Computed values

formula; space group; case; functional; remark; result
Zr2O; -; (010) film, about 8 Å thick, with Hf for the outermost Zr; r2SCAN meta-GGA; -; work function Φ 3.98 eV
ZnCaBa; -; slab cut parallel to the (100) plane, about 14 Å thick, orientation given in the ordered crystal's axes, with cadmium in place of the outermost calcium; HISS+SOC; -; calculated VBM–CBM gap 0.00 eV
SnC2Si5; P-42m; -; HSE06 hybrid DFT; doubtful: it includes the strain energy of another functional's geometry; formation enthalpy 0.48 eV per atom
CsLa2CuSe4; Cmcm; neutral La interstitial, 32-atom cell; HSE06 hybrid DFT; doubtful: the moment doesn't fit the electron count, so bands are partly filled on this k-mesh; "calculated maximum gap around the Fermi energy 1.153 eV; calculated ε(lowest unoccupied) − ε(highest occupied) 0.000 eV; net spin magnetization integrated over the cell 2 μB; largest atomic spin magnetic moment 0.466 μB"
hexagonal Sn2MnZr6; #189; neutral Zr vacancy (14-fold site), supercell size: 27 atoms; DFT (PBEsol); -; electronic density of states near the Fermi level (within about 0.4 eV) 1.006 states/eV per atom
monoclinic ordered Zr0.25Ti0.75PtSi; #6; neutral Ti vacancy (site 2 of 3), supercell size: 24 atoms; r²SCAN+SOC; -; electronic density of states near the Fermi level (within about 0.4 eV) 0.507 states/eV per atom
trigonal HgScRbBr6; #149; -; HSE06 hybrid DFT; -; formation enthalpy -1.53 eV per atom
tetragonal GaRh2V(100) surface; #139; 3.9-Å-thick slab; HSE06 hybrid DFT; -; calculated VBM–CBM gap 0.00 eV
cubic TlNaRb2F6; #225; Tl-site In, 1 of 4 replaced; HSE06 hybrid DFT; -; substitutional energy -3.26 eV
tetragonal GaMnSi(001) surface; #139; 9.2-Å-thick slab; HSE06 hybrid DFT; doubtful: it includes the strain energy of another functional's geometry; γ_surf 0.95 J m-2
tetragonal Al4GaAg3Ba2; #115; Ag-site Mg (4-fold site), 16.7% Mg-doped; r2SCAN meta-GGA; -; electronic density of states near the Fermi level (within about 0.4 eV) 0.523 states/eV per atom
cubic PtSrBa; #216; Pt-site Al, 1 of 8 replaced; r2SCAN meta-GGA; doubtful: the moment doesn't fit the electron count, so bands are partly filled on this k-mesh; "net spin magnetization integrated over the cell 1.751 μB; largest atomic spin magnetic moment 0.326 μB"